Calculated properties

We ran DFT-r2SCAN on an O atom (bonded to 2 In and 2 Ga; 3.86 Å from the defect) at an O vacancy (charge +2; the missing O was bonded to 4 In; nearest metals In at 2.3 Å, In at 2.4 Å, In at 2.5 Å, In at 2.6 Å and Ga at 3.5 Å) in amorphous InGaZnO_x (In/Ga/Zn molar ratio 3/1/2) (remark: not checked against measurements; a learned potential made the glass; without the cell's charged background, about 0.2 eV higher per unit of positive charge; with the core hole its sign may differ) and found that its initial-state chemical shift of the O 1s binding energy from its mean in the defect-free film is 0.59 eV and its initial-state contribution to the O 1s binding energy shift, referenced to the same atom with no defect present is 0.10 eV.